DFT results

| crystal | system | method | remark | absolute difference in E_vac between the top and bottom surfaces [eV] |
|---|---|---|---|---|
| a free-standing (110) film of 12 cation layers cut from anatase (I41/amd) TiO2 | with 3 H2O taken up on each face per 25 Å² cell | PBEsol on r2SCAN+rVV10 geometries | not checked against measurements; some molecules are loosely bound and turn easily; sensitive to the arrangement of H | 0.05 |
| slab model of the tetragonal Hf₀.₅Zr₀.₅O₂ (001) surface (P42/nmc, free-standing, 8 cation layers) | indexed with a = 3.6 Å, b = 3.6 Å, c = 5.2 Å, alternating Hf/Zr layers, coverage of 2 H₂O per 26 Å² surface cell on each side | PBEsol on r2SCAN+rVV10 geometries | not checked against measurements; it may have no barrier to the lower form; sensitive to the arrangement of H; only metastable | 0.78 |